Calculated properties

| Crystal | Symmetry | System | Theory | Remark | Surface energy [J/m2] |
|---|---|---|---|---|---|
| ordered MgSe0.5Te0.5 | #166 | (11-20)-oriented surface, film 8.0 angstroms in thickness | r²SCAN | - | 0.5 |
| HgZn4STe4 | R3m | (11-20) surface, 4.3 Å film | PET-OMat-S (machine-learned potential) | - | 0.1 |
| CoNi4 | I4/m | (101) surface, 8.8 Å film | SevenNet-0 (machine-learned potential) | - | 2.2 |
| RuTa8 | #139 | (110)-oriented surface, film 13.8 angstroms in thickness | BEEF-vdW | doubtful: it includes the strain energy of another functional's geometry | 2.7 |
| NiK2F6 | #225 | (111)-oriented surface, film 14.0 angstroms in thickness | GGA-PBEsol | - | 0.1 |
| Sc3As2S | #71 | (010)-oriented surface, film 10.7 angstroms in thickness | HSE | doubtful: it includes the strain energy of another functional's geometry | 0.6 |
| CuTiZr | #129 | (100)-oriented surface, film 7.6 angstroms in thickness | MACE-MPA-0 (machine-learned potential) | - | 1.8 |
| beta-PbO2 | P42/mnm | (001) surface, 6.8 Å film | GGA-PBEsol | - | 1.2 |
| Rh2TiSi | #139 | (100)-oriented surface, film 3.9 angstroms in thickness | HSE12s+SOC | doubtful: it includes the strain energy of another functional's geometry | 2.4 |
| WTaCN | #187 | (11-20)-oriented surface, film 5.8 angstroms in thickness | r²SCAN | - | 3.3 |
| Ti5C4O | Immm | (001) surface, 15.2 Å film | HSE | doubtful: it includes the strain energy of another functional's geometry | 3.7 |
| TaLaO4 | #88 | (101)-oriented surface, film 9.7 angstroms in thickness | GGA-PBEsol | - | 1.0 |